DFT-LDA run on Ni6Ge2Si(10-10) in No. 189, 16.7 Å film finished: WF = 4.93 eV
r2SCAN meta-GGA run on H-type lanthanum disilicate in No. 2, neutral vacancy on the lanthanum sublattice (site 1 of 4), 44-atom cell finished: average nearest-neighbor outward relaxation at the defect site = 0.157 Å, max. displacement of host atoms = 0.427 Å
HSE06 hybrid DFT run on Ga5N4As in R3m, neutral Ga vacancy (site 5 of 5), 30-atom cell finished: average DOS within approximately ±0.4 eV of the Fermi level = 0.145 states/eV per atom
r2SCAN meta-GGA run on AlNi4Zr5 in No. 83 finished: average DOS within approximately ±0.4 eV of the Fermi level = 0.713 states/eV per atom
GGA-PBEsol run on Cd4Mg2S3Se3 in No. 10, chlorine on the selenium site (next to 2 Cd and 4 Mg), 1 in 6 finished: substitution energy = -0.47 eV
r²SCAN+rVV10 run on SnVPtS6 in Cm (remark: doubtful: it includes the strain energy of another functional's geometry) finished: formation energy from the elements = -0.68 eV per atom
r²SCAN+SOC run on Zn2IrTi(110) in No. 216, 6.5 Å film (remark: doubtful: the cell's symmetry or starting geometry may have kept it from a lower structure) finished: average DOS within approximately ±0.2 eV of the Fermi level = 0.759 states/eV per atom
r2SCAN meta-GGA run on ordered Si0.5Ge0.375Sn0.125 in No. 35, neutral vacancy on the tin sublattice, 32-atom cell finished: average nearest-neighbor outward relaxation at the defect site = -0.395 Å, max. displacement of host atoms = 0.524 Å
HSE06 hybrid DFT run on K3ErV2O8 in P-3m1 finished: theoretical energy gap between occupied and unoccupied states = 5.067 eV, maximum site-projected spin moment = 2.957 μ_B
PET-OMat-S (machine-learned potential) run on Sn2Pt5 in No. 123 finished: VRH shear modulus G = 56.21 GPa, isotropic Young's modulus in the Voigt–Reuss–Hill (VRH) scheme = 151.9 GPa, second-order elastic constant C11 = 223.7 GPa, second-order elastic constant C12 = 144.7 GPa, second-order elastic constant C13 = 142.8 GPa, second-order elastic constant C33 = 221.2 GPa
optB88-vdW run on PtSnSe4 in No. 164, gallium on the tin site, 1 in 4 finished: substitution energy = -0.17 eV
GGA-PBEsol run on VNb3Te8, antimony on the tellurium site (next to 2 Nb and 1 V) in a sheet, 4.17% Sb (remark: not the ground state; doubtful: the cells may differ in a second way, such as a distortion that only some of them made, so their differences needn't come from the stated change) finished: WF = 4.59 eV
r2SCAN meta-GGA run on scheelite-type lutetium orthovanadate in No. 88, potassium on the lutetium site, 1 in 8 finished: substitution energy = 10.20 eV
HSE12 run on SiP (silicon phosphide) in No. 160, free-standing 2D crystal, 2 layers finished: valence band maximum below the vacuum level = 6.13 eV
DFT-LDA run on β-BiI in C2/m, neutral I vacancy (site 2 of 2), 24-atom cell, Bi-rich finished: defect formation enthalpy ΔH_f = 1.12 eV
HSE06 hybrid DFT run on ordered NbGa1.5Al1.5 in No. 115, neutral vacancy on the gallium sublattice (site 3 of 3), 32-atom cell finished: theoretical energy gap between occupied and unoccupied states = 0.000 eV
PET-OMAD-S (machine-learned potential) run on NbAgSe3(100) in No. 63, 3.5 Å film finished: surface energy σ = 0.57 J m⁻²
PET-MAD-S 1.6 (machine-learned potential) run on Sn3Ti2SSe9 in No. 1, neutral vacancy on the selenium sublattice (site 7 of 9), 30-atom cell, from the pure elements (remark: doubtful: it includes the strain energy of another functional's geometry) finished: defect formation enthalpy ΔH_f = 1.22 eV
GGA-PBEsol run on InSc2N3 in No. 129 finished: mean atomic volume = 11.7 Å³/atom
Stillinger-Weber (force field) run on Zn4STeSe2 in Pm finished: VRH shear modulus G = 34.30 GPa, isotropic Young's modulus in the Voigt–Reuss–Hill (VRH) scheme = 90.08 GPa, highest Gamma-point phonon wavenumber of the calculated cell = 425.2 1/cm, mixing enthalpy with respect to R3m Zn4STe3 and R3m Zn4SSe3 = 12.24 meV/atom, polycrystalline Poisson's ratio ν (Hill average) = 0.313, longitudinal sound velocity v_l (polycrystalline) = 4.975 km s⁻¹
SevenNet-0 (machine-learned potential) run on CuHg2GaTe4 in I-42m finished: VRH shear modulus G = 11.45 GPa, isotropic Young's modulus in the Voigt–Reuss–Hill (VRH) scheme = 31.38 GPa, second-order elastic constant C11 = 49.00 GPa, second-order elastic constant C12 = 34.29 GPa, second-order elastic constant C13 = 36.69 GPa, second-order elastic constant C33 = 52.62 GPa
r²SCAN+D3(BJ)-ATM run on ordered K0.2Na0.8I(100) in No. 71, 9.2 Å film finished: valence band maximum below the vacuum level = 5.80 eV
HSE06 hybrid DFT run on ZnPt6La2 in No. 164 (remark: doubtful: it includes the strain energy of another functional's geometry) finished: formation energy from the elements = -1.04 eV per atom
r²SCAN+rVV10 run on Pd5Mn2Mg in No. 12, silver on the palladium site (next to 2 Mg, 4 Mn and 6 Pd), 1 in 20 (remark: doubtful: it includes the strain energy of another functional's geometry) finished: substitution energy = 0.75 eV